DFT results

Compound, System, Theory, Remark, Result
gas-phase reaction LaF3 → LaF2 + F, -, CCSD(T)//PBE0-D3(BJ), not checked against measurements, bond dissociation enthalpy at 298 K 640.9 kJ/mol
gas-phase reaction ScCl3(thf) → ScCl3 + THF, thf: tetrahydrofuran, ωB97M-V//PBE0-D3(BJ), not checked against measurements, bond dissociation enthalpy at 298 K 160.0 kJ/mol; Gibbs energy of reaction at 298 K and 1 bar 114 kJ/mol; Gibbs energy of reaction at 500 K and 1 bar 81 kJ/mol; Gibbs energy of reaction at 700 K and 1 bar 49 kJ/mol
the gas-phase reaction IrCp(CO)(SMe2) → IrCp(SMe2) + CO, -, PBE0-D3(BJ), not checked against measurements; a ground state's spin is unsure, bond dissociation enthalpy at 298 K 299.5 kJ/mol; reaction entropy at 298 K and 1 bar 173 J/(mol K)
the gas-phase reaction TiCl(NH2)3 → TiCl(NH2)2 + NH2, -, r²SCAN-D4//PBE0-D3(BJ), not checked against measurements, bond dissociation enthalpy at 298 K 355.0 kJ/mol
gas-phase reaction Be(NH2)2 → Be(NH2) + NH2, -, PBE0-D3(BJ), not checked against measurements, bond dissociation enthalpy at 298 K 470.7 kJ/mol; reaction entropy at 298 K and 1 bar 158 J/(mol K)
gas-phase reaction SiMe3(NEtMe) → SiMe2(NEtMe) + Me, -, ωB97M-V//PBE0-D3(BJ), -, bond dissociation enthalpy at 298 K 387.2 kJ/mol; Gibbs energy of reaction at 298 K and 1 bar 338 kJ/mol; Gibbs energy of reaction at 500 K and 1 bar 304 kJ/mol; Gibbs energy of reaction at 700 K and 1 bar 270 kJ/mol
gas-phase reaction Y(SH)3 → Y(SH)2 + SH, -, PBE0-D3(BJ), not checked against measurements, bond dissociation enthalpy at 298 K 392.6 kJ/mol; reaction entropy at 298 K and 1 bar 152 J/(mol K)
gas-phase reaction SiMe3(NCO) → SiMe3 + NCO, -, ωB97M-V//PBE0-D3(BJ), not checked against measurements, bond dissociation enthalpy at 298 K 525.6 kJ/mol; Gibbs energy of reaction at 298 K and 1 bar 478 kJ/mol; Gibbs energy of reaction at 500 K and 1 bar 444 kJ/mol; Gibbs energy of reaction at 700 K and 1 bar 410 kJ/mol
gas-phase reaction SnH3Et → SnH3 + Et, -, ωB97M(2)//PBE0-D3(BJ), -, bond dissociation enthalpy at 298 K 274.8 kJ/mol
gas-phase reaction HfCp2I2 → HfCp2I + I, -, ωB97M(2)//PBE0-D3(BJ), not checked against measurements, bond dissociation enthalpy at 298 K 311.6 kJ/mol
gas-phase reaction SnH2(PH3) → SnH2 + PH3, -, CCSD(T)//PBE0-D3(BJ), not checked against measurements, bond dissociation enthalpy at 298 K 58.5 kJ/mol
the gas-phase reaction Ru(cod)(CO)3 → Ru(CO)3 + cod, "cod: 1,5-cyclooctadiene", PBE0-D3(BJ), not checked against measurements, bond dissociation enthalpy at 298 K 241.9 kJ/mol; reaction entropy at 298 K and 1 bar 202 J/(mol K)
the gas-phase reaction ZrCl(NMe2)3 → ZrCl(NMe2)2 + NMe2, -, ωB97M-V//PBE0-D3(BJ), not checked against measurements, bond dissociation enthalpy at 298 K 376.1 kJ/mol; Gibbs energy of reaction at 298 K and 1 bar 318 kJ/mol; Gibbs energy of reaction at 500 K and 1 bar 277 kJ/mol; Gibbs energy of reaction at 700 K and 1 bar 237 kJ/mol
gas-phase reaction Zr(nPr)(NMe2)3 → Zr(NMe2)3 + nPr, -, PBE0-D3(BJ), not checked against measurements, bond dissociation enthalpy at 298 K 277.2 kJ/mol; reaction entropy at 298 K and 1 bar 191 J/(mol K)
gas-phase reaction MgCp(NHMe) → MgCp + NHMe, -, ωB97M(2)//PBE0-D3(BJ), not checked against measurements, bond dissociation enthalpy at 298 K 300.8 kJ/mol
gas-phase reaction Mn(Me-amd)2 → Mn(Me-amd) + Me-amd, "Me-amd: N,N'-dimethylacetamidinato", CCSD(T)//PBE0-D3(BJ), not checked against measurements; the program warned about an electronic state, bond dissociation enthalpy at 298 K 404.3 kJ/mol